First-principles data

r²SCAN ΔSCF gives an In atom (neighbours O at 2.08, 2.14, 2.19, 2.22, 2.22 and 2.23 Å; nearest metal In at 3.15 Å; 2.58 Å from the defect) at interstitial H (charge +1; as a hydroxyl; nearest metals In at 2.6 Å, In at 2.6 Å, In at 2.6 Å, In at 2.8 Å and In at 3.2 Å) in amorphous oxide of In and Ga in the atomic ratio 3:1 (remark: not checked against measurements; a learned potential made the glass; includes a lasting rearrangement of the glass; without the cell's charged background, about 0.2 eV higher per unit of positive charge) a ΔEB(In 3d) with respect to the pristine-film In average of -0.28 eV.
r²SCAN ΔSCF predicts that an In atom (neighbours O at 2.06, 2.10, 2.14, 2.14 and 2.18 Å; nearest metal Zn at 3.01 Å) in a-In–Ga–Zn–O with cation ratio In:Ga:Zn = 1:3:6 (defect-free, quenched sample 7) (remark: not checked against measurements; a learned potential made the glass) has a ΔEB(In 3d) with respect to the pristine-film In average of 0.01 eV.